Computed values

| compound | space group | case | method | remark | result |
|---|---|---|---|---|---|
| 4H-SiC | No. 186 | Si-H pair (Si_C–H_i), 4H polytype, charge 0, spin 1/2, on the hexagonal site of C, about Cs symmetry, nucleus: Si with 1 H at 1.84 Å, 3 C at 1.87 to 1.88 Å and 1 Si at 2.18 Å, 1.84 Å from the atom with the most spin | HSE | this charge is never the stable one | site spin magnetisation (Voronoi-cell integration) 0.104 electrons; Ns↑ − Ns↓ in the atom's PAW sphere 0.013 electrons; spin-up minus spin-down p occupation in the atom's PAW sphere 0.030 electrons; integrated d spin density inside the atomic PAW sphere 0.016 electrons |
| c-Si | - | Mn on a lattice site (Mn_Si), charge -1, spin 2, about Cs symmetry, nucleus: Si with 3 Si at 2.32 to 2.36 Å and 1 Mn at 2.43 Å, 2.43 Å from the atom with the most spin, mean of 2 alike | HSE | may be spin-contaminated | site spin magnetisation (Voronoi-cell integration) -0.052 electrons; Ns↑ − Ns↓ in the atom's PAW sphere -0.013 electrons; spin-up minus spin-down p occupation in the atom's PAW sphere -0.043 electrons; integrated d spin density inside the atomic PAW sphere 0.006 electrons |
| baddeleyite-type HfO2 | - | Ni interstitial (Ni_i), charge +1, spin 1/2, about Ci symmetry, nucleus: Hf with 7 O at 2.04 to 2.25 Å, 3.78 Å from the atom with the most spin, mean of 2 alike | HSE | - | site spin magnetisation (Voronoi-cell integration) 0.002 electrons; integrated d spin density inside the atomic PAW sphere 0.002 electrons |
| β-Si3N4 | No. 176 | Y dopant on a Si site (Y_Si), charge 0, spin 1/2, about Cs symmetry, nucleus: Si with 4 N at 1.73 to 1.75 Å, 3.32 Å from the atom with the most spin, mean of 4 alike | PBEsol on HSE06 geometries | - | site spin magnetisation (Voronoi-cell integration) 0.001 electrons |
| low quartz (SiO2) | - | H-H pair (H_i–H_i), charge -1, spin 1/2, about C2 symmetry, nucleus: Si with 4 O at 1.58 to 1.63 Å, 2.71 Å from the atom with the most spin, mean of 2 alike | PBEsol on HSE06 geometries | this charge is never the stable one | site spin magnetisation (Voronoi-cell integration) 0.004 electrons |